According to PBEsol, TiWO₄ (I-4m2, #119) (-1.5% (001) biaxial strain) has a volume of 10.5 Å³ per atom.
At the r2SCAN level, Cd₃SnSe₂Te₂ (Pmmm, #47) shows a density of states within about 0.2 eV of the Fermi level of 0.148 states/eV per atom.
At the PBE level, Ga6AsSb5 (Cm) shows a volume of 28.9 Å³ per atom.
According to r2SCAN, Mo₃NbS₅Se₃ (P3m1, #156) has a density of states within about 0.4 eV of the Fermi level of 0.231 states/eV per atom.